First-principles data

## TlCl2Br [Cm], nanosheet, 1L
vdW-DF-cx results
remark: doubtful: it includes the strain energy of another functional's geometry
formation energy per atom: -0.74 eV/atom

## MnAu7In2Sb2 [I4/mmm], neutral Sb-on-In antisite, 24-atom cell
WC results
remark: not the ground state
electronic DOS in a window of about ±0.4 eV centered on the Fermi energy: 0.429 states/eV per atom
spin polarization P close to the Fermi level: -13.65 %
total spin magnetic moment of the cell: 9.037 μ_B
largest on-site spin moment: 4.323 μ_B

## MgHg2Zn2Se5 [I-4m2], Cd_Mg, 1 in every 5 substituted
PET-MAD-S 1.6 (machine-learned potential) results
substitution energy: 1.39 eV

## inverse perovskite Ba3GeO [Pnma], (1 0 0) surface, 15.1 Å thick layer
sX-LDA results
ionization potential: 2.03 eV

## Ta4SnC2P, (11-20) film, about 8 Å thick (on the ordered crystal's own axes), with Ge for the outermost Sn
HSE03 results
electronic DOS in a window of about ±0.2 eV centered on the Fermi energy: 0.435 states/eV per atom

## HfZrAl [P63/mmc]
r2SCAN results
electronic DOS in a window of about ±0.4 eV centered on the Fermi energy: 0.825 states/eV per atom
G_VRH: 62.98 GPa
polycrystalline Young's modulus (Hill): 159.2 GPa
elastic constant C11: 199.6 GPa
elastic constant C12: 95.85 GPa
elastic constant C13: 55.69 GPa

## Ta4FeCu [P4/mcc]
PBEsol+DMFT results
largest long-lived d-shell local moment in the paramagnetic state: 0.308 μ_B
largest equal-time local magnetic moment of any d shell: 1.748 μ_B

## WIr3, (100) film, about 9 Å thick ({0001} on the underlying hexagonal axes), with Co for the outermost Ir
r2SCAN results
E_vac − EF: 4.61 eV

## TaMo6 [R-3m]
EAM (force field) results
lowest zone-centre optic mode frequency (negative when imaginary): 138.7 cm^-1

## chalcopyrite copper aluminum sulfide, Mo_Al, 1 in every 8 substituted
r²SCAN+rVV10 results
substitution energy: 3.36 eV

## NiPtBi3 [P21/m]
LDA results
electronic DOS in a window of about ±0.4 eV centered on the Fermi energy: 0.530 states/eV per atom

## IrB [P4/nmm], (100) surface, 8.5 Å film
PBEsol results
E_vac − EF: 5.23 eV

## Sr2Ir3AgGe4 [C222]
PBEsol results
electronic DOS in a window of about ±0.4 eV centered on the Fermi energy: 0.581 states/eV per atom

## Ge5Si5C2 [P1], As_Si (site 5 of 5), 1 in every 10 substituted
vdW-DF2 results
electronic DOS in a window of about ±0.4 eV centered on the Fermi energy: 0.185 states/eV per atom

## BaCu2S2 [I4/mmm]
HSE06 results
remark: doubtful
calculated maximum gap around the Fermi energy: 1.469 eV
observed: BaCu2S2 (phase not stated): band gap = 2.3 eV

## Fe4As4Sb3P [Cm]
PET-OMat-S (machine-learned potential) results
average volume per atom: 16.8 Å³ per atom

## cadmium diarsenide [P41212], V_As^0 (site 1 of 2), As-rich limit, 24-atom supercell
r²SCAN+D3(BJ) results
remark: doubtful: it includes the strain energy of another functional's geometry
E_form: 1.83 eV

## GdFe2B2 [I4/mmm], (100) surface, 7.2 Å film
HSE06 results
electronic DOS in a window of about ±0.2 eV centered on the Fermi energy: 0.149 states/eV per atom
spin polarization P close to the Fermi level: 96.96 %
largest on-site spin moment: 6.968 μ_B

## TiRu2Ni3Al4 [P4mm]
HSE06 results
calculated Eg: 0.00 eV

## SrY2Ag2Al7 [C2/m], V_Ag^0, supercell size: 36 atoms
PBEsol results
electronic DOS in a window of about ±0.4 eV centered on the Fermi energy: 0.445 states/eV per atom

## Hf3TiS4Se4 [Pm], nanosheet, 1L
LDA results
remark: doubtful: the gap is so narrow that the bands may be inverted
hole conductivity effective mass (directional harmonic mean): 0.163 mₑ

## Nb3Ni2 [I4/mmm]
MACE-MPA-0 (machine-learned potential) results
G_VRH: 65.87 GPa
polycrystalline Young's modulus (Hill): 175.4 GPa
elastic constant C11: 235.8 GPa
elastic constant C12: 160.6 GPa
elastic constant C13: 119.0 GPa
elastic constant C33: 289.2 GPa

## InGaAlSb3 [P3m1], V_In^0 (site 2 of 2), relative to the pure elements, supercell of 36 atoms
HSE06 results
remark: doubtful: it includes the strain energy of another functional's geometry
E_form: 2.73 eV

## Ag2GaS3 [Cc], (0 1 0) surface, 17.9 Å thick layer
HISS results
calculated Eg: 0.00 eV

## Au4AgCu2Sn5 [P3m1], V_Au^0 (site 4 of 4), supercell size: 36 atoms
optPBE-vdW results
electronic DOS in a window of about ±0.4 eV centered on the Fermi energy: 0.396 states/eV per atom

## Cu6InO8 [Fm-3m], Cd_In, 1 in every 4 substituted
LDA results
remark: doubtful: it includes the strain energy of another functional's geometry
substitution energy: 2.38 eV

## Ru3Co5Si8 [R3], Ga_Co (next to 7 Si), 1 in every 10 substituted
PBEsol results
lattice parameter along the a axis: 6.416 Å
unit-cell parameter c: 15.76 Å
average bond length at the dopant site (7 nearest neighbors): 2.573 Å
volume change per atom: 1.624 %

## TiVO4 [Pmma], (100) surface, 5.7 Å film
r2SCAN results
electronic DOS in a window of about ±0.2 eV centered on the Fermi energy: 0.188 states/eV per atom
spin polarization P close to the Fermi level: 96.90 %

## tetragonal palladium(II) oxide [P42/mmc], V_Pd^0, supercell size: 32 atoms
r2SCAN results
average outward displacement of the defect's nearest neighbors: 0.033 Å
greatest distance moved by any host atom: 0.066 Å

## CoGa2 [Cmcm], (0 0 1) surface, 6.9 Å thick layer
r2SCAN results
E_vac − EF: 4.49 eV

## MgFe4Rh5 [P4/mmm], (1 1 0) surface, 6.3 Å thick layer
LDA results
calculated Eg: 0.00 eV

## YMnVSi2 [I-4m2], (1 0 0) surface, 3.8 Å thick layer
PBEsol results
remark: doubtful
average distance from each atom to its closest neighbor: 2.471 Å
extent of the slab's atomic coordinates along the surface normal: 2.889 Å
closest atom–atom distance: 2.365 Å